Simulation summary

RuNiGeSi(100) surface [P21], 4.7 Å thick film by vdW-DF => electron work function 4.27 eV
tantalum disilicide(001) surface [Fddd], 6.5 Å thick film by DFT-PBE => electron work function 4.24 eV [observed: TaSi2 (P6222): work function 4.71 eV (298 K)]